Computed values

With r2SCAN, we obtain for an O atom (bonded to 3 In and 1 Ga; 3.34 Å from the defect) at interstitial H (charge +1; as a hydroxyl; nearest metals Zn at 2.4 Å, Zn at 2.5 Å, In at 2.6 Å, In at 2.8 Å and Ga at 3.3 Å) in a-InGaZnO₄ model prepared by cooling at 3 K/ps (remark: not checked against measurements; a learned potential made the glass; without the cell's charged background, about 0.2 eV higher per unit of positive charge; with the core hole its sign may differ) an O 1s BE shift (initial state only) vs. mean O BE of the defect-free film of 0.56 eV and an initial-state O 1s core-level shift (CLS) from the same atom's binding energy in the pristine structure of 0.13 eV.